Computed values

At the r²SCAN level, Sc$_{5}$Al$_{3}$N$_{8}$ in R$\bar{3}$m (uniaxial strain ε = -1.5% along [1$\bar{1}$00]) shows an E$_{strain}$ of 3.056 meV/atom and a uniaxial stress (tension positive) of -6.223 GPa.

At the PET-OMAD-S (machine-learned potential) level, Mg$_{5}$ZnO$_{6}$ in C2/m (shear strain of +4.5% between the [001] and [010] directions) shows an E$_{strain}$ of 5.130 meV/atom and a τ of 3.882 GPa.

At the MEAM (force field) level, Fe$_{3}$Co$_{2}$Mn in P$\bar{3}$m1 (ε$_{biax}$ = +2% in the (10$\bar{1}$0) plane) shows an E$_{strain}$ of 8.839 meV/atom and a half-trace of the in-plane stress tensor (compression negative) of 5.889 GPa.

At the PET-OMat-S+D3(BJ) (machine-learned potential) level, Li2SrSiO4 in P3121 (+2.25% shear strain between [11-20] and [1-100]) shows an E$_{strain}$ of 1.023 meV/atom and a τ of 1.316 GPa.